Crystal	Space group	System	Functional	Remark	Result	observed
HfSi5N8	#82	biaxially strained by +2% in the (001) plane	PET-OMat-S (machine-learned potential)	-	energy relative to the unstrained structure 7.509 meV/atom; mean biaxial stress (tension positive) 5.658 GPa	-
Hf5MnCo4	#123	-	hybrid DFT (HSE06)	-	calculated band-gap energy 0.00 eV	-
HfFe2Pd9	#123	under biaxial strain of +2% in the (110) plane, other dimensions fixed	PET-OMat-S (machine-learned potential)	-	energy relative to the unstrained structure 13.72 meV/atom; mean biaxial stress (tension positive) 6.844 GPa	-
Cs3BiAs6Se12	#147	-	r²SCAN+rVV10	-	electron band mass 0.39 m_0	-
Cs2KInH4	#8	-	DFT (PBEsol)	without LO-TO splitting	ω_max(Γ) 1202 1/cm	-
Ca3In2O6	I4/mmm	-	DFT (PBEsol)	-	strong optical absorption onset E_onset at 10 μm⁻¹ 3.753 eV; reflectance (589 nm) 16.63 %; 589 nm refractive index 2.352; imaginary refractive index (589 nm) 0.221; 193 nm refractive index 2.205; imaginary refractive index (193 nm) 1.339	-
ZrHf4Co	P4/mmm	-1.2% uniaxial strain along [001]	DFT (r2SCAN)	-	volume 20.0 Å³/atom	-
NaIn2Br3	#12	C2 ordering, 50% unlike pairs	DFT (LDA)	doubtful	electron band mass 0.41 m_0	-
TiO2	#88	lattice parameters set to NbO2 values	DFT (r2SCAN)	-	electron band mass 1.32 m_0	unstrained TiO2 (anatase, I41/amd): electron mass = 1 m_e (single crystal)
2H-YCuO2	P63/mmc	+2.4% biaxial strain in the (10-10) plane, other dimensions held	GW (G0W0 from HSE06)	-	calculated band-gap energy 4.27 eV	unstrained YCuO2 (phase not stated): optical gap = 3.5 eV
Hf5Ti3Cr6	Pm	-	PET-OMat-S (machine-learned potential)	-	formation energy from the elements 0.10 eV atom⁻¹	-
CdHg3MgSe5	#21	-	DFT (r2SCAN)	-	volume 28.8 Å³/atom	-
Cu5Ag4	#87	-	EAM (force field)	-	lowest ω_opt(Γ) (< 0 if imaginary) -36.25 1/cm	-
La2AgAuSn4	Amm2	on the lattice of La2AgAuGa4	DFT (PBEsol)	-	calculated band-gap energy 0.00 eV	-
Cr7Ge	#200	biaxially strained by -1% in the (111) plane	DFT (r2SCAN)	-	length of lattice vector a 4.521 Å; ρ 7.848 g cm⁻³; longest Cr–neighbour distance in the first coordination sphere 2.799 Å; strain along the (111) plane normal 1.082 %	-
SrCoSn2Ge	#107	-	DFT (r2SCAN)	-	elastic modulus C33 120.2 GPa; elastic modulus C44 28.21 GPa; Voigt-Reuss-Hill Poisson ratio ν_VRH 0.302; isotropic aggregate VP 4.103 km/s; aggregate shear-wave velocity VS 2.185 km/s; Debye temperature derived from elastic moduli 257.9 K	-
C16H8Se3	#19	lattice parameters set to C16H8S3 values	r²SCAN+D3(BJ)	-	hole conductivity effective mass (directional harmonic mean) 2.987 m_0	-
Ti2Cu3	#139	biaxially strained by -0.5% in the (001) plane	HISS	doubtful: the cells may be in different spin or electronic states, so their differences needn't come from the stated change	density of states within about 0.2 eV of the Fermi energy 0.376 states/eV per atom; spin polarization P close to the Fermi level -6.73 %; largest local magnetic moment (spin contribution) 0.710 μ_B	-
Zr3NbTi2Ge4	#38	-	SCAN	-	calculated band-gap energy 0.00 eV	-
HfZr2SiO8	#71	-	DFT (PBEsol)	-	formation energy from the elements -3.19 eV atom⁻¹	-
Hf3S2Te4	#156	-	rev-vdW-DF2	-	formation energy from the elements -1.11 eV atom⁻¹	-
RuNiCu	#44	-	DFT (r2SCAN)	-	length of lattice vector a 2.529 Å; b-axis lattice constant 3.637 Å; cell length c 7.800 Å; ρ 10.34 g cm⁻³; mean distance to the closest neighbouring atom 2.529 Å; minimum first-shell distance around Ni 2.529 Å	-
PdCo2RhO6	#146	R3 ordering, 100% unlike pairs	SOGGA11	-	magnetic moment 0.10 Bohr magnetons per atom	-
Ca8Ir	#225	-	SG4	-	lowest ω_opt(Γ) (< 0 if imaginary) 60.63 1/cm	-